Simulation summary

Task: estimate the r2SCAN+rVV10 result for Y4FeI4 [Ibam].
Answer: enthalpy of formation -0.96 eV atom⁻¹

Task: estimate the r2SCAN result for Bi2Mn3 [Ibam].
Answer: average volume per atom 23.2 Å³ per atom